According to HSE, a substitutional carbon defect (C_Si) near the SiO2-on-SiC interface (4H polytype, (11-20) plane) (interface 1, site 0.9 Å inside 4H-SiC, with 3 C and 1 O nearest neighbours bonded) (remark: one site in one model; one charge is only metastable; this method missed its lab check; includes rebonding) has an E_opt(+2 → +1) above E_V of 4H-SiC of 1.90 eV, an E_relax after vertical transition (+2 → +1) of 2.30 eV and a ΔQ (+2/+1) of 4.7 amu^½ Å.